Calculated properties

a NbAs2(10-1)/Ba3As14(011) junction, lattice match 2 was studied in r2SCAN+rVV10, where its minimum distance across the interface d_min equals 2.51 angstrom and its interfacial dipole energy equals 1.10 eV.